Simulation summary

We ran r²SCAN on Ca2 Co1 Ga4 Ge2 in #139 and found that its absorptive part of the interband relative permittivity at 0.5 eV is 22, its absorptive part of the interband relative permittivity at 0.75 eV is 27, its absorptive part of the interband relative permittivity at 1 eV is 25, its absorptive part of the interband relative permittivity at 1.25 eV is 28, its absorptive part of the interband relative permittivity at 1.5 eV is 26 and its absorptive part of the interband relative permittivity at 2 eV is 21.